{"formula": "CHOH* → HCO* + H* on Co/Si-terminated CoSi2(110)", "xc": "r²SCAN+rVV10//rev-vdW-DF2", "remark": "the same calculation in rev-vdW-DF2 missed its lab check", "reaction barrier measured from the adsorbed reactant [eV]": 0.53}
{"formula": "reaction Ir(CH2CHCH2)3(g) + 51/4 O2(g) → Ir(s) + 9 CO2(g) + 15/2 H2O(g)", "xc": "ωB97M-V with measured sublimation enthalpies", "remark": "this method missed its lab check", "change in enthalpy on reaction, ΔH, at 298 K [eV]": -56.81}
{"formula": "SiICH3(ads) → CH3(ads) + SiI(ads) on Mo3Si(110) with Si termination", "xc": "rev-vdW-DF2", "C-Si bond length in the transition state (breaking bond) [Å]": 2.34, "modulus of the imaginary harmonic frequency of the transition structure on a rigid slab [cm⁻¹]": 228, "net charge on the adsorbate at the saddle point (Bader partitioning) [e]": -0.47, "ZPE correction to Ea,fwd [eV]": -0.04}
{"formula": "rhombohedral MoS2", "case": "hydrogen on the sulfur site, 3a site, CN = 3 (Mo), d_avg = 2.40 Å", "xc": "r²SCAN+rVV10 with HSE06 band edges", "remark": "this method missed its lab check on levels", "zero-phonon line for hole capture in charge state -1 [eV]": 0.81, "Franck–Condon relaxation energy on hole trapping by the -1 charge state [eV]": 0.07, "luminescence band width at room temperature for capture of a hole by the defect with charge -1 [eV]": 0.14}